Simulation summary

## cubic Zr-Ru-Zn-In compound ZrRuZnIn [F-43m, no. 216], in the unit cell of ZrCoZnIn
PBEsol+DMFT results
largest screened d-shell local moment in the paramagnetic phase: 0.169 μB
largest instantaneous d-shell magnetic moment: 1.460 μB
quasiparticle mass enhancement factor m*/mb: 1.097

## Fe2Al3 [I4/mmm]
PBEsol+DMFT results
largest screened d-shell local moment in the paramagnetic phase: 0.295 μB
largest instantaneous d-shell magnetic moment: 1.624 μB
quasiparticle mass enhancement factor m*/mb: 1.435

## TlCdRhCl6 [P312], -1% biaxial strain in the (10-10) plane
PBEsol+DMFT results
largest screened d-shell local moment in the paramagnetic phase: 0.052 μB
largest instantaneous d-shell magnetic moment: 1.093 μB

## orthorhombic V2SnWS8 (vanadium tin tungsten sulfide) [Pmm2, no. 25]
PBEsol+DMFT results
largest screened d-shell local moment in the paramagnetic phase: 0.921 μB
largest instantaneous d-shell magnetic moment: 1.926 μB
quasiparticle mass enhancement factor m*/mb: 1.854

## tetragonal Nb3Si2 (niobium silicide) [P4/mbm, no. 127]
PBEsol+DMFT results
largest screened d-shell local moment in the paramagnetic phase: 0.125 μB
largest instantaneous d-shell magnetic moment: 1.732 μB
quasiparticle mass enhancement factor m*/mb: 1.102

## hexagonal ordered Ta0.6Nb0.4N [P-6m2, no. 187]
PBEsol+DMFT results
largest screened d-shell local moment in the paramagnetic phase: 0.029 μB
largest instantaneous d-shell magnetic moment: 1.569 μB
quasiparticle mass enhancement factor m*/mb: 1.043

## rhombohedral CsRhSe2 (cesium rhodium selenide) [R-3m, no. 166]
PBEsol+DMFT results
largest screened d-shell local moment in the paramagnetic phase: 0.000 μB
largest instantaneous d-shell magnetic moment: 1.175 μB

## W2CrSi2C5 [P3m1], on the lattice of W2HfSi2C5
PBEsol+DMFT results
largest screened d-shell local moment in the paramagnetic phase: 1.487 μB
largest instantaneous d-shell magnetic moment: 2.354 μB
quasiparticle mass enhancement factor m*/mb: 2.364